Simulation summary

At the HSE level, a (11-20) film of La2SbSe (about 9 Å thick ({110} on the underlying cubic axes)) shows a work function of 3.1 eV.
According to GGA-PBEsol, a (100)-oriented surface of monoclinic AuAg5Zn6 in C2/m (20.3 Å thick layer) (remark: doubtful: the k-mesh, or the interpolation on it, may be too coarse) has a work function of 4.7 eV.
At the BEEF-vdW level, a (100)-oriented surface of tetragonal HfCoSi in P4/nmm (5.5 Å thick layer) shows a work function of 4.3 eV.
At the LDA level, a (001)-oriented surface of orthorhombic Y2Au in Pnma (13.3 Å thick layer) shows a work function of 2.2 eV.
At the r²SCAN level, a (100)-oriented surface of tetragonal Ca6ZnAl in I4/mmm (5.3 Å thick layer) shows a work function of 2.9 eV.
At the HSE level, a (110)-oriented surface of tetragonal Ta4Rh in I4/m (15.1 Å thick layer) shows a work function of 4.1 eV.
At the r²SCAN level, a (11-20)-oriented surface of hexagonal YCuP in P-6m2 (9.7 Å thick layer) shows a work function of 3.7 eV.
At the r²SCAN level, the (110) surface of Y2AuZn in Fm-3m (7.5 Å film) shows a work function of 3.5 eV.
At the HSEsol level, a (010)-oriented surface of monoclinic SnSi6C in Cm (9.1 Å thick layer) shows a work function of 4.8 eV.
At the HSE03+SOC level, a (110)-oriented surface of tetragonal TaPt2 in I4/mmm (4.8 Å thick layer) shows a work function of 4.8 eV.
According to HSE03, a (10-10)-oriented surface of hexagonal Mg6RhBi2 in P-62m (14.0 Å thick layer) (remark: doubtful) has a work function of 3.7 eV.
According to GGA-PBEsol, a 2D sheet of monoclinic TaSn2S6 in C2/m (1 monolayer) has a work function of 5.5 eV.
According to vdW-DF-cx, the (001) surface of Hf2TaNbGe2 in Immm (22.0 Å film) has a work function of 3.4 eV.
According to HSE12s, a slab cut parallel to the (100) plane of MgHfZn (thickness ~8 Å, Cd replacing the outermost Mg atoms) (remark: doubtful: this k-mesh is coarse for a metal) has a work function of 3.6 eV.
At the HSE level, the (100) surface of MgCuZn2Se4 in I-42m (5.6 Å film) shows a work function of 3.9 eV.
At the HSE level, a (110)-oriented surface of Heusler ScPd2Al in Fm-3m (4.5 Å thick layer) shows a work function of 3.6 eV.